{"formula": "hydroxylated m-HfO2(-111) with terminal and bridging OH coverages of 2.3 and 2.3 nm⁻²", "case": "C atom (bonded to 3 H and B; one of 2 alike) of intact adsorbed BMe3, surface coverage 0.76 nm⁻²", "xc": "PBEsol ΔSCF on r2SCAN+rVV10 geometries", "remark": "not checked against measurements", "core-level C 1s binding-energy shift (relative to C bonded to 3 H and B in gaseous BMe3) [eV]": -1.98}